Computed values

At the r2SCAN meta-GGA level, a Si_In center in InFe₇N₂ [Fm3̄m, No. 225] (site fraction 1/4) shows a unit-cell parameter a of 7.654 angstrom, a ⟨dNN⟩ (dopant site, 12-fold coordination) of 2.636 angstrom and a relative change in volume per atom of -1.413 %.
At the MGGAC level, the (100) surface of Zr3SiN [Cmcm] (6.9 Å film) shows a near-Fermi-level density of states (DOS, window half-width ≈ 0.2 eV) of 0.734 states/eV per atom.
At the r²SCAN+D3(BJ) level, a V_Pd⁰ center (site 3 of 5) in Pd₁₂Sc₃Mg [P4/mmm, No. 123] (32-atom supercell) shows a near-Fermi-level density of states (DOS, window half-width ≈ 0.4 eV) of 0.659 states/eV per atom.
At the r2SCAN meta-GGA level, a (0001) film of Mg3YSc3 (about 13 Å thick (on the ordered crystal's own axes)) shows a calculated E_gap of 0.00 eV.
According to r²SCAN+D3(BJ), a Mo_Ti⁰ center in Mo₂TaTi [P4mm, No. 99] (32-atom supercell, referenced to the pure elements) (remark: doubtful: it includes the strain energy of another functional's geometry) has a formation energy E_f of -0.37 eV.
According to DFT (PBEsol), the (100) surface of Sn₂Ba₃ [P4₃2₁2, No. 96] (film 9.8 angstroms in thickness) has a work function of 2.71 eV.
According to BLYP, the (112̄0) surface of ScYLa₂ [R3m, No. 160] (film 5.3 angstroms in thickness) has a work function of 1.73 eV.
At the OFR2 level, a Ti_Si center in 1T-SiTe₂ [P3̄m1, No. 164] (site fraction 1/9) (remark: doubtful: it includes the strain energy of another functional's geometry) shows an energy of substitution of -1.95 eV.
At the DFT (PBEsol) level, an Yᵢ⁰ center in Bi₂Y₆Sb₃Te [C2/m, No. 12] (36-atom supercell) shows a near-Fermi-level density of states (DOS, window half-width ≈ 0.4 eV) of 0.379 states/eV per atom.
At the r2SCAN meta-GGA level, the (0001) surface of MnNi3 [R-3m] (4.0 Å film) shows a near-Fermi-level density of states (DOS, window half-width ≈ 0.2 eV) of 0.699 states/eV per atom, a spin polarisation of the electronic states near the Fermi level of -54.23 % and a largest local magnetic moment (spin contribution) of 3.940 μB.
According to PBEsol+DMFT, O3-CoO₂ has a maximum long-time d-shell magnetic moment in the paramagnetic phase of 0.626 μB, a highest instantaneous on-site magnetic moment of the d electrons of 1.549 μB and a quasiparticle mass renormalization of 1.845.
At the HSE06 hybrid DFT level, BiSn₂In₉ [P4/mmm, No. 123] shows a near-Fermi-level density of states (DOS, window half-width ≈ 0.4 eV) of 0.454 states/eV per atom.
According to PBEsol+SOC, the (110) surface of Rh₂MnSc [Fm3̄m, No. 225] (film 4.4 angstroms in thickness) has a γ_surf of 1.81 J/m2.
According to DFT (PBEsol), a neutral Sr vacancy in BaSrMg4 [F-43m] (24-atom cell) has a near-Fermi-level density of states (DOS, window half-width ≈ 0.4 eV) of 0.849 states/eV per atom.
According to MS-B86bl, PdAg₂Y₃Si₂Ge [Amm2, No. 38] (remark: doubtful: it includes the strain energy of another functional's geometry) has a ΔHf of -0.77 eV per atom.
According to HISS, the (010) surface of MnMgF₄ [C2/c, No. 15] (film 10.8 angstroms in thickness) has a largest local magnetic moment (spin contribution) of 4.467 μB.